Simulation summary

According to PBEsol, BaSrZr2O6 in No. 225 has a volume of 14.3 Å³ per atom.